With transition-state theory on HSE06-D3(BJ)//r²SCAN+rVV10, we obtain for the etch step (*O)SiF2(CH3) + HCl(g) → *OH + SiClF2(CH3)(g) (HCl breaking the last Si-O back bond) on α-cristobalite SiO2(101) with 4.9 single silanols per nm² (1.63 nm² cell) (remark: r2SCAN+rVV10 missed its lab check on barriers) a log base 10 of the number of barrier crossings per second per open site from the gas at 25 °C and 1 Torr of -15.2, a log base 10 of the number of barrier crossings per second per open site from the gas at 250 °C and 1 Torr of -7.9, a log base 10 of the number of barrier crossings per second per open site from the gas at 600 °C and 1 Torr of -3.9, a common logarithm of the rate coefficient in s⁻¹ for crossing the barrier from the adsorbed state at 25 °C of -11.0, a common logarithm of the rate coefficient in s⁻¹ for crossing the barrier from the adsorbed state at 250 °C of -1.3 and a common logarithm of the rate coefficient in s⁻¹ for crossing the barrier from the adsorbed state at 600 °C of 3.8.